First-principles data

Zn on Ga's site next to interstitial F in wurtzite GaN (P63mc) (charge 0, atom: Zn with 3 N at 1.93 to 1.99 Å, 1 F at 1.94 Å and 1 Ga at 2.73 Å, part of the defect) was studied in r²SCAN, where its ground-state Bader charge of Zn equals 1.12 e.